compound  space group  system  theory  remark  result  measured
Ba2PbHf3O9  P4/mmm  +1.5% biaxial strain in the (110) plane  PBE  -  directionally averaged hole effective mass (harmonic mean) 1.671 m_e; mean in-plane normal stress in the tension-positive convention 4.476 GPa  -
GeSi$_{4}$C$_{5}$  P3m1, #156  -  GFN1-xTB (tight binding)  -  directionally averaged hole effective mass (harmonic mean) 0.965 m_e  -
gray selenium (Se)  -  -  LDA  doubtful: the gap is so narrow that the bands may be inverted  directionally averaged hole effective mass (harmonic mean) 0.121 m_e  hole mass 1.4 m_e (trigonal, density-of-states)
K$_{2}$SeBr$_{6}$ (potassium hexabromoselenate(IV))  Fm$\bar{3}$m, #225  [110] axis strained by +2%, remaining dimensions unchanged  PBEsol+D3(BJ)  doubtful  directionally averaged hole effective mass (harmonic mean) 0.868 m_e  -
Sn$_{2}$HfS$_{6}$ (tin hafnium sulfide)  P$\bar{3}$m1, #164  under biaxial strain of -1% in the (0001) plane  PBEsol  -  directionally averaged hole effective mass (harmonic mean) 0.361 m_e  -
YNbO$_{4}$ (yttrium orthoniobate)  P2$_{1}$/c, #14  -  revPBE  doubtful: the differences between the cells may be largely numerical noise or rounding  directionally averaged hole effective mass (harmonic mean) 5.138 m_e  -
MgCd$_{2}$Se$_{3}$ (magnesium cadmium selenide)  Imm2, #44  -  PBEsol  -  directionally averaged hole effective mass (harmonic mean) 0.293 m_e  -
InGaAlP$_{3}$ (indium gallium aluminum phosphide)  P3m1, #156  under biaxial strain of +1.5% in the (11$\bar{2}$0) plane  PBE+D3(BJ)  -  directionally averaged hole effective mass (harmonic mean) 0.267 m_e  -